Calculated properties

## B1 lead monosulfide, (0 0 1) face, 9.0 Å thick film
DFT-HSE06 results
E_vac − E_VBM: 4.9 eV
observed: PbS (Fm-3m): ionisation energy = 5 eV (photoemission threshold)

## In2Ga3P2As3 (Imm2), (010) surface, 8.1 Å film
LAK results
E_vac − E_VBM: 5.2 eV

## gamma-gallium monoselenide (R3m, rhombohedral), atomically thin sheet, 1-layer
rev-vdW-DF2 results
E_vac − E_VBM: 6.0 eV
observed: GaSe (phase not stated): ionisation energy = 5.4 eV

## YLuO3 (P3m1), (11-20) surface, 3.6 Å film
DFT-r2SCAN results
E_vac − E_VBM: 4.9 eV

## Ge4H, sheet, with F for the outermost H
DFT-r2SCAN results
E_vac − E_VBM: 7.2 eV

## PbSnO₂ (P2₁/m, monoclinic), atomically thin sheet, 1-layer
rev-vdW-DF2 results
E_vac − E_VBM: 4.8 eV

## BiSbI₆ (R3, rhombohedral), atomically thin sheet, 3-layer stack
PBE+D3(BJ) results
E_vac − E_VBM: 6.1 eV

## 6H-zinc monosulfide, (10-10) face, 7.5 Å thick film
DFT (LDA) results
E_vac − E_VBM: 5.3 eV
observed: ZnS (phase not stated): ionisation energy = 7.5 eV